Simulation summary

## clean Ti(0001), surface Ti atom (bonded to H and 9 Ti, and to N of the adsorbate; 0.1 Å above the adsorbate-free surface's top heavy atom) beside the adsorbed product of the step NH3 → NH2* + H* (NH3 dissociates at a bond to H), coverage 0.84 per nm²
r2SCAN on r2SCAN+rVV10 geometries results
remark: the product may have lower forms
atoms-in-molecules (AIM) charge on Ti in the ground state: 0.64 e
Bader atomic charge q(Ti) in the core-hole final state, hole charge counted: -0.06 e

## hexagonal GaN, Mn at the Ga position paired with F at the N position, charge +1, spin 5/2, about Cs symmetry, nucleus: Mn with 3 N at 2.02 to 2.03 Å and 1 F at 2.29 Å, part of the defect and with the most spin
DD-PBE0 on HSE06 geometries results
remark: transition-metal guests' couplings missed their lab check; the orbital term is left out, and may be large
isotropic ⁵⁵Mn HFC a_iso: -54.3 MHz
⁵⁵Mn anisotropic hyperfine coupling b (A∥ = a + 2b): -4.61 MHz

## Ta replacing Si at the (131) twin boundary in C54-phase TiSi2, one solute atom per 0.73 nm², with a the shortest axis and c the longest
RPBE results
remark: not checked against measurements
solute segregation energy to the energetically preferred site from a substitutional site in bulk TiSi2 (negative if bound): -0.95 eV

## amorphous In-Ga-Zn oxide (In:Ga:Zn = 10:1:1), O atom (bonded to 4 In; 3.06 Å from the defect) at an O vacancy (charge 0; the missing O was bonded to 3 In and 1 Ga; nearest metals Ga at 1.7 Å, In at 1.9 Å, In at 2.4 Å, In at 2.9 Å and In at 3.5 Å)
r²SCAN results
remark: not checked against measurements; a learned potential made the glass; with the core hole its sign may differ
O 1s BE shift (initial state only) vs. mean O BE of the defect-free film: -0.16 eV
initial-state ΔBE(O 1s) vs. the same atom without the defect: 0.04 eV

## amorphous In-Zn oxide (In:Zn = 1:3), Zn atom (neighbours O at 1.86, 1.89 and 1.94 Å; nearest metal Zn at 3.04 Å; 2.13 Å from the defect) at an O vacancy (charge +2; the missing O was bonded to 1 In and 3 Zn; nearest metals Zn at 2.1 Å, Zn at 2.1 Å, In at 2.5 Å, Zn at 2.8 Å and In at 3.3 Å)
LAK ΔSCF on r2SCAN geometries results
remark: not checked against measurements; a learned potential made the glass; without the cell's charged background, about 0.2 eV higher per unit of positive charge
core-electron binding energy shift ΔCEBE of Zn 2p from the Zn mean in the defect-free film: 0.90 eV

## amorphous ternary oxide containing indium and gallium in a mole ratio of 1 to 5, Ga atom (bonded to 5 O; 3.95 Å from the defect) at an O vacancy holding one H (charge +1; as H on metal; the missing O was bonded to 1 In and 2 Ga; nearest metals Ga at 1.6 Å, In at 2.3 Å, Ga at 2.7 Å, Ga at 2.9 Å and Ga at 3.2 Å)
r²SCAN results
remark: such values missed their lab check; a learned potential made the glass; includes a lasting rearrangement of the glass; the sign means little, as η is near 1
⁷¹Ga C_Q: -7.3 MHz
quadrupole asymmetry parameter η: 0.91

## O vacancy near the Al2O3/As-terminated In0.5Ga0.5As(001) interface, 1.3 Å into the amorphous Al2O3 from interface 2, the lower As-terminated (001) face of In0.5Ga0.5As against Al2O3, at a site bonded to 3 Al
r²SCAN results
remark: one site in one model; includes a wider rearrangement of the stack; not converged with the cell's size; a lower structure may be missing; the same calculation in HSE06 missed its lab check
effective correlation energy U_eff at charge state +1: -1.41 eV

## amorphous ternary oxide containing gallium and zinc in a mole ratio of 1 to 1, O atom (bonded to 2 Ga and 2 Zn; to 2 Ga and 1 Zn without the defect; 2.44 Å from the defect) at an O vacancy holding two H (charge +2; as one H on metal and a hydroxyl; the missing O was bonded to 2 Ga and 1 Zn; nearest metals Ga at 1.7 Å, Ga at 1.9 Å, Zn at 2.3 Å, Zn at 2.7 Å and Ga at 3.4 Å)
LAK on r2SCAN geometries results
remark: such values missed their lab check; a learned potential made the glass
oxygen-17 quadrupolar coupling C_Q: -2.33 MHz

## diamond cubic Si (Fd-3m), Pt on Si's site next to Se on Si's site, charge 0, spin 1, about C3v symmetry, nucleus: Pt with 3 Si at 2.31 to 2.32 Å and 1 Se at 2.50 Å, part of the defect and with the most spin
DD-PBE0 on HSE06 geometries results
remark: transition-metal guests' couplings missed their lab check; the ground state is unsure; sensitive to the k-mesh; rough, as it's sensitive to the k-mesh; the orbital term is left out, and may be large
axial hyperfine parameter b for platinum-195 (defined by A∥ = a + 2b): -133 MHz

## amorphous ternary oxide containing gallium and zinc in a mole ratio of 1 to 2, Ga atom (bonded to 4 O at 1.79 to 1.89 Å), defect-free, quenched sample 6
r²SCAN results
remark: such values missed their lab check; a learned potential made the glass; the sign means little, as η is near 1
⁷¹Ga C_Q: -18.2 MHz
quadrupole asymmetry parameter η: 0.92

## RhSi (Pnma), Zn migration by the vacancy mechanism, on Si's site, paired with a vacancy of Si, axes b < a < c, rich limits set by the pure elements or spontaneous vacancies, ignoring other compounds
r²SCAN results
remark: this method missed its lab check; diffusion in real samples may be far faster
Rh-rich activation energy for diffusion via equilibrium vacancies: 1.99 eV
Si-rich activation energy for diffusion via equilibrium vacancies: 3.68 eV

## amorphous Ga-Zn oxide (Ga:Zn = 1:5), Zn atom (bonded to 3 O; to 4 O without the defect; 2.44 Å from the defect) at an O vacancy (charge 0; the missing O was bonded to 1 Ga and 3 Zn; nearest metals Zn at 1.6 Å, Ga at 1.6 Å, Zn at 2.4 Å, Zn at 2.4 Å and Ga at 3.2 Å)
LAK on r2SCAN geometries results
remark: such values missed their lab check; a learned potential made the glass
⁶⁷Zn quadrupolar coupling constant C_Q: 47.2 MHz

## reaction Zr(cyclo[C(CH2)CHCHCHCH])* → Zr* + cyclo[C(CH2)CHCHCHCH]* on Si-terminated ZrSi2(021) (axes c < a < b)
rev-vdW-DF2 results
remark: a much lower path may exist
d(Zr–C) at the transition state for the bond being cleaved: 2.87 Å
magnitude of the TS imaginary frequency with the slab atoms held fixed: 80 cm-1
net Bader charge of the adsorbate at the transition state: 0.01 e
zero-point energy contribution to the forward activation barrier: -0.08 eV

## Na/Ta co-doped SrTiO3 perovskite (1 Na replacing Sr and 1 Ta replacing Ti per 8 f.u.), one quasi-random cell, stress-free
r2SCAN+rVV10 results
remark: not checked against measurements
ΔEf w.r.t. 0.875 SrTiO3 + 0.125 NaTaO3 (both perovskite): 42.2 meV per formula unit

## diffusion of the interstitial H along the coincidence interface of Si-terminated CoSi2(111) with Si-terminated 3C-SiC(111), matched at 9:13 surface cells, rotated by 13.9°, SiC strained by 1.5% and 1.5%
RPBE results
remark: the same calculation in r2SCAN missed its lab check; an idealized interface
energy of the defect at the boundary minus that of the same defect in bulk CoSi2: -1.05 eV

## a-InGaZnO (In:Ga:Zn = 1:3:2), O atom (bonded to 2 Ga and 2 Zn; 3.00 Å from the defect) at an O vacancy holding one H (charge +1; as H on metal; the missing O was bonded to 2 Ga and 1 Zn; nearest metals Ga at 1.8 Å, Zn at 2.0 Å, Ga at 2.8 Å, Zn at 3.3 Å and Ga at 3.5 Å)
LAK on r2SCAN geometries results
remark: such values missed their lab check; a learned potential made the glass; includes a lasting rearrangement of the glass
oxygen-17 quadrupolar coupling C_Q: 2.65 MHz

## AlH(CH3) adsorbed on an Al/Ni-terminated NiAl(110) slab already carrying 1.2 iPr-dad per nm², 1.64 nm² cell, iPr-dad: 1,4-diisopropyl-1,4-diazabutadiene
rev-vdW-DF2 results
remark: this method missed its lab check on clean surfaces
formation energy from bulk Al and gaseous CH4: -0.46 eV

## interstitial-type O defect near the boundary of non-crystalline HfO2 on non-crystalline In3GaZn2O8, 5.4 Å into the amorphous In3GaZn2O8 from interface 2, bonded to 2 O at charge +2, bonded to 2 In + 1 Zn at charge -2
TASK results
remark: one site in one model; a metastable level in HSE06; the glass itself may hold the carrier; includes a wider rearrangement of the stack; the defect moves or rebonds away from this site; not converged with the cell's size; its depth differs with its charge; the same calculation in HSE06 missed its lab check
Fermi level above the amorphous In3GaZn2O8 VBM at which charge states 0 and -1 have equal formation energy: 0.29 eV
Fermi level above the amorphous In3GaZn2O8 VBM at which charge states -1 and -2 have equal formation energy: 0.35 eV

## fragmentation of surface-bound SiH3N(CH3)2 into N(CH3)2 and SiH3 adsorbates on Si-terminated TaSi2(10-12) after preadsorption of 7.9 × 10¹⁴ Cl atoms/cm², 1.53 nm² cell
optB88-vdW//rev-vdW-DF2 results
remark: the same calculation in rev-vdW-DF2 missed its lab check on clean surfaces' barriers; the surface itself rearranges; the layer rearranges into a higher form than its reference, and a lower one may exist; an adsorbed state may be short-lived; it may split as it lands; the layer has a lower arrangement that the search missed; may include a further rebuilding of the surface
activation energy from the adsorbed reactant: 0.65 eV

## bare Rh(111), surface Rh atom (bonded to 9 Rh, and to W of the adsorbate; 0.1 Å above the adsorbate-free surface's top heavy atom) beside reacted WOCl4 (split into Cl2OW (on Rh) and 2 × Cl (on Rh)), coverage 1.01 per nm²
r2SCAN on r2SCAN+rVV10 geometries results
remark: other products may be lower
atoms-in-molecules (AIM) charge on Rh in the ground state: -0.26 e
Bader atomic charge q(Rh) in the core-hole final state, hole charge counted: -0.35 e

## O vacancy near the HfO2/SiO2/Si0.75Ge0.25(001) interface (Si0.75Ge0.25 strained to Si), 2.6 Å into the amorphous SiO2 from interface 1, the upper (001) face of Si0.75Ge0.25 against SiO2, total charge 0, reaction: among the atoms of Si-Si + HF, a step that breaks F-H and forms Hf-O, O-Hf, Si-H and Si-F
r2SCAN+rVV10 results
remark: one path at one site in one model; a more direct path may be much lower; not checked against measurements
energy of the transition state with respect to the neutral site plus free HF: 0.75 eV

## OSG network (SiCOH) of composition Si22C22O33H66 with as many CH3 groups as silicon atoms, one Cl2 molecule, at one cell's bottleneck, centred 1.17 Å from the nearest atom of the undisturbed glass, closest contact Cl to H 2.51 Å
r2SCAN on r2SCAN+rVV10 geometries results
remark: not checked against measurements; the glass is a bond-switching model; for the intact gas, which may also react with the glass; one of the path's saddles is unconfirmed, so the barrier may be too low; the top is approximate, as no saddle converged
energy barrier for permeation from the gas phase to the highest saddle point on the most favourable path through the glass: 0.78 eV
diffusion activation energy ED (maximum along the most favourable pathway through the glass, measured from the most stable site): 0.92 eV

## Sn in place of one Ti atom 0.2 Å below the TiN(100) surface, Sn relaxes off the site
RPBE on rescaled rev-vdW-DF2 geometries results
remark: the same calculation in rev-vdW-DF2 missed its lab check on pure metals
energy change on replacing one titanium atom with tin (source: solid α-tin, sink: solid titanium): 3.25 eV
E_seg (vs. equivalent site 4.2 Å deep, negative when this site is preferred): -3.56 eV

## interstitial O in amorphous Ga-Zn oxide (Ga:Zn = 5:1)
HSE06 (relaxed in HSE06) results
remark: a learned potential made the glass; not checked against measurements; it may sooner change its charge at most sites; a lower hop is often missed
standard deviation over sites of the lowest single-hop barrier (charge 0, the O-O bond passes to another pair of O): 0.22 eV